DFT results

beta-BaCu2S2 by r²SCAN+rVV10 -> calculated density 5.81 g/cc, decomposition energy ΔEd (compound minus competing phases) 8 meV/atom, E_coh per atom 4.46 eV/atom
Pb2InSbO6 [R3] by DFT-r2SCAN -> calculated density 9.00 g/cc, decomposition energy ΔEd (compound minus competing phases) 58 meV/atom, E_coh per atom 4.28 eV/atom
TcAlSi [C2/m] by r²SCAN+rVV10 -> calculated density 6.37 g/cc, decomposition energy ΔEd (compound minus competing phases) 33 meV/atom, E_coh per atom 5.72 eV/atom
RbBiTi2O6 [Amm2] by DFT (LDA) -> calculated density 6.73 g/cc